Simulation summary

Q: What does HSE06 give for TaNb2O6(100) (space group P42/mnm) (9.8 Å film) (remark: doubtful: it includes the strain energy of another functional's geometry)?
A: The γ_surf is 0.80 J m-2.

Task: estimate the vdW-DF-C09 result for Sr2PdIn2Sn4(101) (space group I4/mmm) (22.7 Å film) (remark: doubtful: it includes the strain energy of another functional's geometry).
Answer: γ_surf 0.74 J m-2

Q: What does GFN1-xTB (tight binding) give for Ga3BP4 (space group Pmm2)?
A: The polycrystalline shear modulus in the Voigt-Reuss-Hill approximation is 42.91 GPa, the E_VRH is 109.3 GPa, the Poisson's ratio (Voigt–Reuss–Hill average) is 0.274, the empirically estimated Vickers hardness is 6.479 GPa, the aggregate compressional wave velocity V_P is 6.172 km/s and the polycrystalline shear wave velocity is 3.444 km/s.

Q: What does HSE06 give for Ga replacing Ge (next to 4 Cu and 4 V) in ZrVCu2Ge4 (space group P4mm) (1 in 16)?
A: The ΔE_sub is -0.09 eV.